Calculated properties

orthorhombic ZnAlON (Pca2$_{1}$, No. 29) by r²SCAN (remark: signs depend on the cell's orientation) -> piezoelectric matrix element e$_{15}$ (stress-charge form) 0.66 C m⁻², piezoelectric matrix element e$_{24}$ (stress-charge form) 0.24 C m⁻², piezoelectric matrix element e$_{31}$ (stress-charge form) 0.34 C m⁻², piezoelectric matrix element e$_{32}$ (stress-charge form) -0.10 C m⁻², piezoelectric matrix element e$_{33}$ (stress-charge form) -0.81 C m⁻²
cubic neptunium dodecaboride (Fm$\bar{3}$m, No. 225) by GGA-PBEsol -> electron-phonon resistivity at 300 K 11 μΩ-cm
CuScOTe (P4/nmm) by r²SCAN -> first moment of the normalized copper partial phonon density of states 111 1/cm, first moment of the normalized scandium partial phonon density of states 221 1/cm, first moment of the normalized oxygen partial phonon density of states 412 1/cm, first moment of the normalized tellurium partial phonon density of states 104 1/cm
monoclinic Ni$_{2}$PtS$_{6}$ (C2/m, No. 12) by r2SCAN and r2SCAN+rVV10 -> static k value 19
cubic WAl$_{12}$ (Im$\bar{3}$, No. 204) by r²SCAN -> ħω_max 48 meV
PdSe2 (P21/c), at 600 K by r2SCAN+rVV10 -> median free path of the heat carriers 24 nm, median group speed of heat-conducting phonon modes 2.3 km/s, τ$_{median}$ of heat-conducting phonons 9.9 ps
tetragonal Cd$_{2}$SnGeAs$_{4}$ (I$\bar{4}$, No. 82), free holes by HSE06 + SOC -> (PF/τ)_max (300 K) 6.9 ×10¹⁰ W/(m K² s), (PF/τ)_max (600 K) 25 ×10¹⁰ W/(m K² s), (PF/τ)_max (900 K) 47 ×10¹⁰ W/(m K² s)
monoclinic thulium pentaphosphide (P2$_{1}$/m, No. 11) by r2SCAN + SOC (remark: The undoped crystal's own electrons and holes change the coefficient by 10 μV/K or more up to 10¹⁹ per cm³ at 600 K and up to 10²⁰ at 900 K, and the second set's often at heavier doping and lower temperature too. Those values, of which some even have their sign reversed, hang on the gap, and on giving electrons and holes the same relaxation time. r2SCAN usually makes a gap too narrow. In the DFT code and without spin-orbit coupling, HSE06 gives these bands a gap of 0.69 eV) -> electrical conductivity per relaxation time σ/τ of the undoped material at room temperature 0.0027 ×10¹⁸ per Ω m s, electrical conductivity per relaxation time σ/τ of the undoped material at 600 K 0.17 ×10¹⁸ per Ω m s, electrical conductivity per relaxation time σ/τ of the undoped material at 900 K 0.90 ×10¹⁸ per Ω m s
monoclinic SrCu(SeO$_{3}$)$_{2}$ (C2/c, No. 15) by HSE -> high-frequency relative permittivity 3.20, RI 1.79, birefringence 0.216, sub-bandgap reflectance 0.080, electronic dipole polarizability 15.5 Å³ per formula unit
CsYMo2O8 (P2/c), holes by HSE06 + SOC -> S (300 K, doping 1e+18 cm⁻³) 746 μV K⁻¹, S (300 K, doping 1e+19 cm⁻³) 548 μV K⁻¹, S (300 K, doping 1e+20 cm⁻³) 350 μV K⁻¹, S (300 K, doping 1e+21 cm⁻³) 153 μV K⁻¹
tetragonal MgZn$_{2}$MoN$_{4}$ (I$\bar{4}$2m, No. 121) by r²SCAN -> elastic constant C$_{11}$ 215 GPa, elastic constant C$_{12}$ 120 GPa, elastic constant C$_{13}$ 123 GPa, elastic constant C$_{33}$ 191 GPa, elastic constant C$_{44}$ 86.1 GPa, elastic constant C$_{66}$ 89.3 GPa
PbZr3O8 (I-42m) by r²SCAN -> E above hull 45 meV per atom, crystal binding energy relative to isolated atoms 6.55 eV per atom, volumetric mass density 7.18 g/cc, ΔH$_{f}$ (incl. SOC) -2.983 eV per atom
cubic Ga$_{7}$AlP$_{8}$ (F$\bar{4}$3m, No. 216) by r²SCAN -> average linear thermal expansion coefficient at room temperature 5.1 ppm/K, mean α$_{L}$ (300–1000 K) 6.0 ppm/K, full-QHA average linear expansion coefficient α at room temperature 5.2 ppm/K, average Gruneisen parameter at room temperature 0.75, thermal pressure slope α$_{V}$·K$_{T}$ at room temperature 1.3 MPa/K, relative volume increase due to zero-point motion 0.47 % of volume
monoclinic SrP$_{3}$ (C2/m, No. 12), at 600 K by r²SCAN -> a-axis phonon thermal conductivity κ$_{ph}$ 1.2 W m⁻¹ K⁻¹, b-direction phonon thermal conductivity k$_{ph}$ 1.4 W m⁻¹ K⁻¹, lattice thermal conductivity κ$_{l}$ in the c direction 1.5 W m⁻¹ K⁻¹
orthorhombic BaCaMgAsP (Cmc2$_{1}$, No. 36), at 300 K by r2SCAN+rVV10 -> intragrain lattice thermal conductivity along a for a grain size of 100 nm 2.6 W m⁻¹ K⁻¹, κ$_{L}$ along b in a single 100 nm grain 1.2 W m⁻¹ K⁻¹, grain-interior phonon thermal conductivity parallel to c at 100 nm grain size 1.9 W m⁻¹ K⁻¹
hexagonal BABF (P$\bar{6}$2c, No. 190), CB electrons by r2SCAN + SOC -> S (900 K, doping 1e+18 cm⁻³) -537 μV K⁻¹, S (900 K, doping 1e+19 cm⁻³) -341 μV K⁻¹, S (900 K, doping 1e+20 cm⁻³) -160 μV K⁻¹
SrMn6O11 (Cmc21) by r2SCAN+U -> per-axis rms displacement of Sr atoms from equilibrium at 0 K 0.043 Å, per-axis rms displacement of Mn atoms from equilibrium at 0 K 0.037 Å, per-axis rms displacement of O atoms from equilibrium at 0 K 0.054 Å
triclinic MgGaAlTe$_{3}$Se (P1, No. 1) by r²SCAN -> index of refraction (polarization at polar angle 74° from z, azimuth −97° from x) 2.555, index of refraction (polarization at polar angle 72° from z, azimuth −2° from x) 2.580, index of refraction (polarization at polar angle 24° from z, azimuth 133° from x) 2.642
orthorhombic Rb$_{2}$Mn$_{3}$S$_{4}$ (Ibam, No. 72) by r2SCAN+rVV10 -> E above hull 0.0 meV per atom, crystal binding energy relative to isolated atoms 4.02 eV per atom, volumetric mass density 3.56 g/cc; vs lab value: density = 3.42 g/cm³ (orthorhombic, Cs2Mn3S4 type, single crystal, X-ray)
Li2CoSnS4 (Pc) by r2SCAN and PBEsol+U (remark: signs depend on the cell's orientation) -> piezoelectric matrix element e$_{31}$ (stress-charge form) 0.05 C m⁻², piezoelectric matrix element e$_{32}$ (stress-charge form) -0.06 C m⁻², piezoelectric matrix element e$_{33}$ (stress-charge form) -0.01 C m⁻², piezoelectric matrix element e$_{35}$ (stress-charge form) 0.08 C m⁻²
tetragonal strontium gallium tantalate (I4/m, No. 87), free holes by r2SCAN + SOC -> S (600 K, doping 1e+18 cm⁻³) 800 μV K⁻¹, S (600 K, doping 1e+19 cm⁻³) 602 μV K⁻¹, S (600 K, doping 1e+20 cm⁻³) 404 μV K⁻¹, S (600 K, doping 1e+21 cm⁻³) 210 μV K⁻¹
rhombohedral Li$_{3}$SrMnN$_{3}$ (R$\bar{3}$, No. 148) by r²SCAN -> ΔE$_{f}$ -0.8 eV per atom
orthorhombic ScNiSi (Pnma, No. 62) by r²SCAN -> RMS Fermi speed 0.39 ×10⁶ m/s, Allen–Dynes logarithmically averaged phonon energy 20 meV, Allen–Dynes root-mean-square phonon frequency ω$_{2}$ 24 meV, Eliashberg function moment 2∫ω α²F(ω) dω 200 meV², median phonon energy weighted by α²F(ω)/ω 20 meV, ħω_max 49 meV
AgCuZnSiTe4 (I-4), electrons by HSE06 + SOC -> S (600 K, doping 1e+18 cm⁻³) -482 μV K⁻¹, S (600 K, doping 1e+19 cm⁻³) -288 μV K⁻¹, S (600 K, doping 1e+20 cm⁻³) -124 μV K⁻¹, S (600 K, doping 1e+21 cm⁻³) -52 μV K⁻¹